Computed values

Within ωB97M-V//ωB97X-D3(BJ), the gas-phase dissociation Hdmap⁺ → (CH3)2NCH2C(CH3)OH + H⁺ (parent molecule: 1-dimethylamino-2-propanol) (remark: not checked against measurements) is found to have a dissociation energy (T = 0 K) of 9.79 eV.

Within ωB97M-V//ωB97X-D3(BJ), the gas-phase fragmentation of the rearranged TiOI<sub>2</sub>⁺ cation to TiOI⁺ and atomic iodine (remark: not checked against measurements; includes a large, rough spin-orbit shift) is found to have a dissociation energy (T = 0 K) of 1.48 eV.

Within ωB97M-V//ωB97X-D3(BJ), the reaction Ni(CO)<sub>2</sub>(N<sub>2</sub>)⁺(g) → Ni(CO)(N<sub>2</sub>)⁺(g) + CO(g) (remark: not checked against measurements; far from the other functionals; the double hybrid and the other functionals disagree) is found to have a dissociation energy (T = 0 K) of 0.98 eV.

Within ωB97M-V//ωB97X-D3(BJ), the AsOF⁺ + O dissociation pathway of isolated AsO<sub>2</sub>F⁺ (remark: not checked against measurements; unsure, as CCSD(T) disagrees) is found to have a dissociation energy (T = 0 K) of 1.48 eV.

the reaction MoH(CO)4⁺(g) → Mo(CO)4(g) + H⁺(g) was studied in ωB97M-V//ωB97X-D3(BJ) (remark: not checked against measurements), where its dissociation energy (T = 0 K) equals 8.13 eV.

Within ωB97M-V//ωB97X-D3(BJ), the gas-phase dissociation Mo(NtBu)2Me⁺ → Mo(NtBu)Me⁺ + NtBu (remark: not checked against measurements) is found to have a dissociation energy (T = 0 K) of 4.46 eV.

Within ωB97M-V//ωB97X-D3(BJ), the gas-phase dissociation ScCl2(OEt)⁻ → ScCl2 + OEt⁻ (remark: not checked against measurements; unsure, as CCSD(T) disagrees) is found to have a dissociation energy (T = 0 K) of 4.65 eV.

the splitting of gaseous CuO⁻ into a neutral copper atom and a singly charged oxygen anion was studied in ωB97M-V//ωB97X-D3(BJ) (remark: not checked against measurements; unsure, as CCSD(T) disagrees), where its dissociation energy (T = 0 K) equals 2.76 eV.

Within ωB97M-V//ωB97X-D3(BJ), the gas-phase dissociation GaEtCl2⁻ → GaCl2 + C2H5⁻ (remark: not checked against measurements) is found to have a dissociation energy (T = 0 K) of 4.42 eV.

the gas-phase dissociation TeH(SH)⁻ → TeH + SH⁻ was studied in ωB97M-V//ωB97X-D3(BJ) (remark: not checked against measurements), where its dissociation energy (T = 0 K) equals 0.87 eV.

the gas-phase dissociation Mo(CO)5(CNMe)⁺ → Mo(CO)5 + CNMe⁺ (CNMe: methyl isocyanide) was studied in ωB97M-V//ωB97X-D3(BJ) (remark: not checked against measurements; far from the other functionals), where its dissociation energy (T = 0 K) equals 6.04 eV.

the gas-phase dissociation Ru(PF3)4⁻ → Ru(PF3)3 + PF3⁻ was studied in ωB97M-V//ωB97X-D3(BJ) (remark: not checked against measurements; a ground state's spin is unsure), where its dissociation energy (T = 0 K) equals 5.06 eV.